First-principles data

In<sub>5</sub>C<sub>3</sub>P (P6<sub>3</sub>mc, No. 186) by DFT (LDA) (remark: doubtful: it includes the strain energy of another functional's geometry) -> formation enthalpy 0.79 eV atom⁻¹
CeFeGe<sub>2</sub> (Cmcm, No. 63) by MS0 -> formation enthalpy -0.47 eV atom⁻¹
Ca2CrTaO6 (C2/m) by DFT-PBEsol -> formation enthalpy -2.85 eV atom⁻¹
KHf<sub>3</sub>O<sub>2</sub> (Immm, No. 71) by DFT-HSE06 -> formation enthalpy -1.15 eV atom⁻¹